With r2SCAN on r2SCAN+rVV10 geometries, we obtain for reacted butanal (turned into C5H11O (with CH3 from the slab, on Si)) on trimethylsilylated α-cristobalite SiO2(101) (2.4 OSiMe3/nm², 2.4 OH/nm²) (adsorbed at a surface density of 0.61 × 10¹⁴ per cm²) (remark: one of several forms of this termination; other products may be lower) a shift of the vacuum level by the adsorbate (relative to the adsorbate-free surface) of 0.06 eV. With r2SCAN on r2SCAN+rVV10 geometries, we obtain for the adsorbed product of the step Si-H* + Sn(NMe2)4 → Si-Sn(NMe2)3* + HNMe2 on H-terminated Si(100)-(2×1) (one H per dimer atom) (adsorbed at a surface density of 0.85 × 10¹⁴ per cm²) (remark: the product may have lower forms) a shift of the vacuum level by the adsorbate (relative to the adsorbate-free surface) of -0.05 eV.